Computed values

With MACE-MPA-0 (machine-learned potential), we obtain for Cd2Zn5O7 [R3m] an incompressibility of 111 GPa.

With PET-OMAD-S (machine-learned potential), we obtain for AuCuSn2 [C2/m] an incompressibility of 85 GPa.